DFT results

With r2SCAN meta-GGA, we obtain for B$_{2}$NiRhTa$_{2}$ (#31) a bulk modulus K of 292 GPa.
With r2SCAN meta-GGA, we obtain for AlCuLi$_{2}$ (#216) a bulk modulus K of 58 GPa.
Calculations on AsInTeZn (#9) with r2SCAN+rVV10 yield a bulk modulus K of 55 GPa.
Calculations on AlCaO$_{6}$TiY (#2) with r2SCAN meta-GGA yield a bulk modulus K of 203 GPa.
Calculations on B$_{2}$Be$_{2}$N$_{5}$P (#5) with r2SCAN meta-GGA yield a bulk modulus K of 290 GPa.
With r2SCAN+rVV10, we obtain for La3BiN (P63/mmc) a bulk modulus K of 59 GPa.
With r2SCAN+rVV10, we obtain for As$_{4}$CdIn$_{2}$Sn (#121) a bulk modulus K of 59 GPa.
With r2SCAN+rVV10, we obtain for RbSbSr (#129) a bulk modulus K of 17 GPa.
With r2SCAN meta-GGA, we obtain for NiSn$_{4}$ (#152) a bulk modulus K of 67 GPa.
Calculations on K3SbO (P-1) with r2SCAN+rVV10 yield a bulk modulus K of 17 GPa.
With r2SCAN meta-GGA, we obtain for Au$_{2}$C$_{3}$Zr$_{4}$ (#164) a bulk modulus K of 173 GPa.
With r2SCAN meta-GGA, we obtain for Al$_{18}$F$_{2}$Mg$_{5}$Na$_{2}$O$_{32}$ (#166) a bulk modulus K of 140 GPa.
Calculations on AlCaO$_{4}$Rh (#62) with r2SCAN meta-GGA yield a bulk modulus K of 201 GPa.
With r2SCAN+rVV10, we obtain for Mg$_{4}$PoSe$_{3}$ (#187) a bulk modulus K of 60 GPa.
Calculations on Ga$_{13}$Tb$_{4}$ (#10) with r2SCAN meta-GGA yield a bulk modulus K of 75 GPa.
Calculations on Pd2AlO6 (P2/m) with r2SCAN meta-GGA yield a bulk modulus K of 202 GPa.